First-principles data

- Pt2Se3Te in P2/m: rev-vdW-DF2 electronic DOS in a window of about ±0.4 eV centered on the Fermi energy 0.297 states/eV per atom
- Ni₂CoFe₆Mn₆ in Cm, monoclinic: optPBE-vdW (remark: doubtful: it includes the strain energy of another functional's geometry) heat of formation 0.08 eV per atom
- Al₃FeTi₃Si₂ in P31m, trigonal, neutral Fe_Ti, 27-atom supercell, referenced to the pure elements: LDA (remark: doubtful: it includes the strain energy of another functional's geometry) defect formation energy 1.99 eV
- Zr2Ge3SiN8 in R3m, Sb substituting for Si, 1 in 4: optB86b-vdW (remark: doubtful: it includes the strain energy of another functional's geometry) substitution energy E_sub 3.37 eV
- CdMgSe₂ in P-4m2, tetragonal, Bi_Se, 1/16 substitution: r²SCAN substitution energy E_sub 3.39 eV
- In₅NiCo₄ in P4/mmm, tetragonal: GGA-PBEsol stiffness matrix element C13 125.2 GPa, stiffness matrix element C33 193.3 GPa, stiffness matrix element C44 86.78 GPa, largest atomic spin magnetic moment 0.642 μB, ν (Hill average) 0.325, longitudinal sound speed in the polycrystalline material 4.753 km s⁻¹
- InPdCa₄(010) surface in C2/c, monoclinic, film thickness 13.8 Å: r²SCAN mean NN distance 3.081 Å, film thickness t from the outermost nuclear positions 11.80 Å, shortest interatomic distance 2.989 Å
- LaY2ScIn4 in R-3m, (11-20) surface, 13.1 Å film: HSE (remark: doubtful: it includes the strain energy of another functional's geometry) surface energy 0.89 J m-2
- ZrPt₃TeSe₇ in P3m1, trigonal, neutral V_Pt (site 3 of 3), 36-atom supercell: r2SCAN+D3(BJ) mean radial displacement of the defect's first coordination shell (positive outward) -0.181 Å, maximum displacement of a host atom from its unrelaxed position 0.556 Å
- Al₄InCo₅(110) surface in P4/mmm, tetragonal, film thickness 8.0 Å: HSE electronic DOS in a window of about ±0.2 eV centered on the Fermi energy 0.333 states/eV per atom
- K2NiF4-type ZrBa₂O₄, Sr_Zr, 1/5 substitution: GGA-PBEsol total spin magnetic moment of the cell 0.001 μB, largest atomic spin magnetic moment 0.392 μB
- Cu3Sn in P63/mmc, Ge substituting for Sn, 1 in 6: LDA (VWN) electronic DOS in a window of about ±0.4 eV centered on the Fermi energy 0.281 states/eV per atom
- Ga₄HgSb₄Te(11-20) surface in R3m, rhombohedral, film thickness 4.4 Å: LDA electron affinity 4.07 eV
- Cu₂Pd₅NiMn₄ in I4/mmm, tetragonal: r²SCAN net magnetization 1.55 μB per atom
- Ga₃V in I4/mmm, tetragonal, Hg_Ga (site 2 of 2), 1/27 substitution: r²SCAN substitution energy E_sub 1.21 eV
- Al₂Ga₃ScP₆ in C222, orthorhombic: TASK harmonic average of the effective mass of holes over crystal directions 0.578 mₑ
- Pb4SnSeTe4 in I4mm, (110) surface, 9.5 Å film: HSE E_vac − E_VBM 4.62 eV
- Al₂NiNb in P4/mmm, tetragonal: r²SCAN mean atomic volume 14.1 Å³ per atom
- Au₂SrSiSe₄(010) surface in I222, orthorhombic, film thickness 15.4 Å: HSE electron affinity 3.75 eV
- AgRh₂Sc₃ in P4/mmm, tetragonal, neutral V_Sc (13-fold site), 24-atom supercell: BLYP electronic DOS in a window of about ±0.4 eV centered on the Fermi energy 0.635 states/eV per atom
- B1 InAs, Si_In, 25% Si doping: r²SCAN electronic DOS in a window of about ±0.4 eV centered on the Fermi energy 0.389 states/eV per atom
- AgTiZr(100) surface in I4mm, tetragonal, film thickness 9.3 Å: r²SCAN surface energy 1.90 J m-2
- Zr₃SOSe₃Te in Cm, monoclinic: MS-B86bl (remark: doubtful: it includes the strain energy of another functional's geometry) heat of formation -1.57 eV per atom
- antifluorite Li2S in Fm-3m, (110) surface, 10.1 Å film: r²SCAN mean NN distance 2.410 Å, film thickness t from the outermost nuclear positions 7.941 Å, shortest interatomic distance 2.378 Å
- Mg₄Be₂Te₃Se₂S in Cm, monoclinic: HSE theoretical band-gap energy 2.71 eV
- Ga₂Y₆SeS₁₁ in Cm, monoclinic: MACE-MPA-0 (machine-learned potential) GH 28.87 GPa, VRH Young's modulus 74.97 GPa, frequency of the highest optical mode at Γ in the computed cell 345.2 cm⁻¹, energy relative to the composition-weighted average of Y₃GaS₆ and Y₃GaSe₆ in their Cmc21 forms -1.959 meV/atom, ν (Hill average) 0.298, longitudinal sound speed in the polycrystalline material 5.064 km s⁻¹
- tetragonal NbGdO₄: SevenNet-l3i5 (machine-learned potential) mean atomic volume 13.2 Å³ per atom
- NbTaTi₃(110) surface in C2/m, monoclinic, film thickness 6.4 Å: r²SCAN mean NN distance 2.687 Å, film thickness t from the outermost nuclear positions 5.598 Å, shortest interatomic distance 2.634 Å
- Al₄N₂PAs in Cm, monoclinic: GGA-PBEsol theoretical band-gap energy 0.00 eV
- AgCa₂ in I4/mmm, tetragonal: HSE (remark: doubtful: it includes the strain energy of another functional's geometry) heat of formation -0.18 eV per atom
- RuBaO₃ in P6₃mc, hexagonal: PBEsol+SOC (remark: doubtful: the cells may be in different spin or electronic states, so their differences needn't come from the stated change) electronic DOS in a window of about ±0.4 eV centered on the Fermi energy 0.586 states/eV per atom
- Zr2AuGe2 in P4/mbm: r²SCAN lattice parameter a 6.867 Å, unit cell dimension c 3.904 Å